HfFe<sub>4</sub>Pt (space group F-43m), neutral antisite platinum on the iron sublattice (Pt<sub>Fe</sub>), 24-atom cell, from the pure elements
functional: SevenNet-l3i5 (machine-learned potential)
energy of formation: -1.2 eV

La<sub>4</sub>CuZn (space group P4/mmm), neutral antisite lanthanum on the zinc sublattice (La<sub>Zn</sub>), 24-atom cell, from the pure elements
functional: HSE
remark: doubtful: it includes the strain energy of another functional's geometry
energy of formation: 1.8 eV

PtPdCu<sub>6</sub> (space group P4/mmm), neutral antisite copper on the palladium sublattice (Cu<sub>Pd</sub>), 32-atom cell, from the pure elements
functional: r2SCAN+SOC
remark: doubtful: it includes the strain energy of another functional's geometry
energy of formation: 0.4 eV

In<sub>3</sub>GaAl<sub>2</sub>As<sub>6</sub> (space group Cm), neutral antisite aluminum on the indium sublattice (Al<sub>In</sub>) (site 1 of 3), 36-atom cell, from the pure elements
functional: DFT-LDA
remark: doubtful: it includes the strain energy of another functional's geometry
energy of formation: -0.5 eV

Ca<sub>6</sub>InO<sub>8</sub> (space group Fm-3m), neutral calcium interstitial (Ca<sub>i</sub>), 30-atom cell, from the pure elements
functional: HSE
remark: doubtful: it includes the strain energy of another functional's geometry
energy of formation: -9.5 eV

MgPb<sub>2</sub>S<sub>2</sub>Se (space group I4/mmm), neutral magnesium-site vacancy (V<sub>Mg</sub>), 30-atom cell, from the pure elements
functional: GGA-PBEsol
energy of formation: 3.6 eV

Mg<sub>2</sub>Zn<sub>3</sub>S<sub>4</sub>Se (space group Cm), neutral sulfur-site vacancy (V<sub>S</sub>) (site 4 of 4), 30-atom cell, from the pure elements
functional: DFT-LDA
remark: doubtful: it includes the strain energy of another functional's geometry
energy of formation: 4.4 eV

TaW3S2Se6 (space group Pmm2), neutral W-on-S antisite, 24-atom cell, from the pure elements
functional: rVV10
energy of formation: 4.8 eV

NbVO<sub>5</sub> (space group C2), neutral oxygen-site vacancy (v<sub>O</sub>) (site 1 of 6), 28-atom cell, from the pure elements
functional: GGA-PBEsol
energy of formation: 5.2 eV

Sc7Ga3N2 (space group Cmmm), neutral Sc vacancy (site 1 of 4), 24-atom cell, from the pure elements
functional: PET-OMat-S (machine-learned potential)
energy of formation: 2.4 eV

La<sub>3</sub>Pt<sub>2</sub>NiIn<sub>3</sub> (space group P31m), neutral indium interstitial (In<sub>i</sub>), 27-atom cell, from the pure elements
functional: HSE
remark: doubtful: it includes the strain energy of another functional's geometry
energy of formation: 2.6 eV

Cd<sub>3</sub>Hg<sub>3</sub>S<sub>5</sub>Te (space group P3m1), neutral mercury-site vacancy (V<sub>Hg</sub>) (site 3 of 3), 36-atom cell, from the pure elements
functional: r²SCAN
energy of formation: 2.4 eV

ordered Cd<sub>0.125</sub>Zn<sub>0.875</sub>O (space group P3m1), neutral oxygen-site vacancy (V<sub>O</sub>) (site 1 of 8), 48-atom cell, from the pure elements
functional: MACE-MPA-0 (machine-learned potential)
energy of formation: 4.3 eV

Sc<sub>3</sub>Ir<sub>2</sub>In<sub>3</sub> (space group P-62m), neutral scandium-site vacancy (V<sub>Sc</sub>), 24-atom cell, from the pure elements
functional: SCAN
remark: doubtful: it includes the strain energy of another functional's geometry
energy of formation: 4.3 eV

CsYCdBr<sub>6</sub> (space group P312), neutral lithium interstitial defect (Li<sub>i</sub>), 27-atom cell, from the pure elements
functional: r²SCAN
remark: doubtful: the cell's symmetry or starting geometry may have kept it from a lower structure
energy of formation: -0.2 eV

Sr<sub>2</sub>Au<sub>6</sub>Zn<sub>3</sub> (space group R-3c), neutral zinc-site vacancy (V<sub>Zn</sub>), 44-atom cell, from the pure elements
functional: SevenNet-l3i5 (machine-learned potential)
energy of formation: 0.8 eV